Calculated properties

We ran B2GP-PLYP-D3(BJ)//ωB97X-D3(BJ) on gaseous MnCp(CO)(CNMe) (name: carbonyl(cyclopentadienyl)(methyl isocyanide)manganese) (remark: not checked against measurements; spin-contaminated) and found that its anion vertical detachment energy is 1.47 eV.

When gaseous ZnMe2(SMe2) (name: (dimethyl sulfide)dimethylzinc) is calculated with CCSD(T)//ωB97X-D3(BJ) (remark: not checked against measurements; the ion is at best metastable), the anion vertical detachment energy (the anion is in loosely held pieces) is 3.59 eV.